First-principles data

Formula; System; Functional; Remark; Log10 of the uptake rate on W(110) over that on SiOCH (150 °C); Log10 of the uptake rate on W(110) over that on SiOCH (250 °C); Log10 of the uptake rate on W(110) over that on SiOCH (350 °C)
W(110) (bare) versus SiOCH, represented by methylated amorphous SiO2 with 2.8 Si–CH3 and 1.4 OH per nm²; "initial uptake of tetrakis(dimethylamido)hafnium after the inhibitor acetylacetone (enol) (100 Pa; a full layer wherever it stays), precursor at 10 Pa"; transition-state theory on r2SCAN+rVV10 (no better than guessing on published processes); "this method missed its lab check on sticking probabilities; first steps on ideal surfaces, not a film's selectivity; one patch of a glass that a learned potential made; the slab may have a lower form; this approach missed its lab check on selectivity; uptake on SiOCH may be too high; uptake on W(110) may be too high"; -21.4; -19.3; -17.9